Simulation summary

When a substitutional Mg impurity at the In site in bixbyite In2O3 (charge +1, spin 1, on the In site with 6 O at a mean 2.19 Å, about C1 symmetry, nucleus: In with 6 O at 2.13 to 2.20 Å, 2.2 Å from the atom with the most spin) is calculated with PBEsol on HSE06 geometries (remark: a lower, rearranged state exists; the isotropic part lacks core polarization), the isotropic ¹¹⁵In hyperfine coupling a is -53.8 MHz and the axial ¹¹⁵In hyperfine coupling b (A∥ = a + 2b) is -1.05 MHz.